Simulation summary

We ran a mean-field microkinetic model on RPBE//rev-vdW-DF2 (worse than guessing on published processes) on HfF4/Si2Cl6/H2 thermal ALD of HfSi on the Si-terminated HfSi(210) surface (axes b < c < a) (doses: 10 Pa for 2 s then 100 Pa for 10 s then 100 Pa for 10 s, with 5 s purges) (remark: this model missed its lab check; some by-products' volatility is assumed; no growth of HfSi; that may be false, as this functional puts deposition too far uphill) and found that its net Hf GPC at 100 °C is 0.00 atoms/nm², its net Si GPC at 100 °C is 0.00 atoms/nm², its net Hf GPC at 200 °C is 0.00 atoms/nm², its net Si GPC at 200 °C is 0.00 atoms/nm², its net Hf GPC at 300 °C is 0.00 atoms/nm² and its net Si GPC at 300 °C is 0.00 atoms/nm². We ran a mean-field microkinetic model on RPBE//rev-vdW-DF2 (worse than guessing on published processes) on thermal ALD of HfN on Hf/N-terminated HfN(100) from HfCl4, then NH3 (doses: 10 Pa for 2 s then 100 Pa for 10 s, with 5 s purges) (remark: this model missed its lab check; the model lacks some of a nitride's states, so a lack of growth may be false; saturation is unsure, as dense layers rebuild the surface; no growth of HfN; that may be false, as this functional puts deposition too far uphill) and found that its net Hf GPC at 100 °C is 0.00 atoms/nm², its net N GPC at 100 °C is 0.00 atoms/nm², its net Hf GPC at 200 °C is 0.00 atoms/nm², its net N GPC at 200 °C is 0.00 atoms/nm², its net Hf GPC at 300 °C is 0.00 atoms/nm² and its net N GPC at 300 °C is 0.00 atoms/nm².